Simulation summary

| Compound | Case | Theory | Hirshfeld charge on each In atom [e] | Least positive Hirshfeld charge on one H atom [e] | Most positive Hirshfeld charge on one H atom [e] |
|---|---|---|---|---|---|
| gaseous [InH3]2 | name: indium trihydride dimer | ωB97X-D3(BJ) | 0.38 | -0.13 | -0.12 |